Crystal, Symmetry, Case, Functional, Mean atomic volume [Å³/atom]
MgScAlO₄, "Imma, orthorhombic", -, r²SCAN, 11
Mg₄SSe₃, "Pmmm, orthorhombic", -, r²SCAN, 20
In2Ga2N3Sb, R3m, at 8 GPa, PET-OMat-S (machine-learned potential), 16
Ba3GeO5, P-43m, -, r2SCAN+D3(BJ)-ATM, 19